We ran HSE on an aluminum atom occupying a zinc lattice site (AlZn) in ordered Cs$_{0.5}$Rb$_{1.5}$ZnSn (space group Pm, monoclinic) (1 in 8) and found that its calculated widest band gap in the vicinity of the Fermi level is 0.320 eV, its calculated E$_{LUMO}$ − E$_{HOMO}$ is 0.320 eV, its M$_{tot}$ per cell is 1 Bohr magnetons and its largest single-site spin moment (m$_{max}$) is 0.118 Bohr magnetons.

When CuAlSnSe$_4$ (space group Imma, orthorhombic) is calculated with r²SCANh, the calculated widest band gap in the vicinity of the Fermi level is 0.778 eV and the calculated E$_{LUMO}$ − E$_{HOMO}$ is 0.778 eV. As measured, CuAlSnSe4 (tetragonal) has a band gap of 1.9 eV.

When a strontium atom occupying a calcium lattice site (SrCa) in a sheet of CaHI (12.5% Sr) is calculated with LDA, the calculated widest band gap in the vicinity of the Fermi level is 3.669 eV and the calculated E$_{LUMO}$ − E$_{HOMO}$ is 3.669 eV.

We ran HSE on a neutral Cr vacancy in CuCrO2 (space group Cmcm) (32-atom cell) and found that its calculated widest band gap in the vicinity of the Fermi level is 1.139 eV, its calculated E$_{LUMO}$ − E$_{HOMO}$ is 0.911 eV, its M$_{tot}$ per cell is 2 Bohr magnetons and its largest single-site spin moment (m$_{max}$) is 2.580 Bohr magnetons. In the lab, undoped CuCrO2 (R-3m) shows a band gap of 3.2 eV.

When a bismuth atom occupying a calcium lattice site (BiCa) in SrCaNI (space group R3m, rhombohedral) (1 in 7) is calculated with HSE, the calculated widest band gap in the vicinity of the Fermi level is 1.292 eV, the calculated E$_{LUMO}$ − E$_{HOMO}$ is 0.974 eV, the M$_{tot}$ per cell is 1 Bohr magnetons and the largest single-site spin moment (m$_{max}$) is 0.121 Bohr magnetons.

We ran BEEF-vdW on cubic BaSnO$_3$ (space group Pm$\bar{3}$m, cubic) and found that its calculated widest band gap in the vicinity of the Fermi level is 0.418 eV and its calculated E$_{LUMO}$ − E$_{HOMO}$ is 0.418 eV. In experiments on it, the band gap is 3.1 eV (perovskite).

When a niobium atom occupying a hafnium lattice site (NbHf) (site 1 of 2) in ordered Hf$_{0.8}$Zr$_{0.2}$S$_2$ (space group P$\bar{3}$m1, trigonal) (1 in 12) is calculated with DD-r²SCANH (remark: doubtful), the calculated widest band gap in the vicinity of the Fermi level is 0.759 eV, the M$_{tot}$ per cell is 0.500 Bohr magnetons and the largest single-site spin moment (m$_{max}$) is 0.365 Bohr magnetons.

We ran DD-RSH-CAM on Cd substituting for Mg in RbKMgCl4 (space group I4mm) (1 in 5) and found that its calculated widest band gap in the vicinity of the Fermi level is 8.161 eV and its calculated E$_{LUMO}$ − E$_{HOMO}$ is 8.161 eV.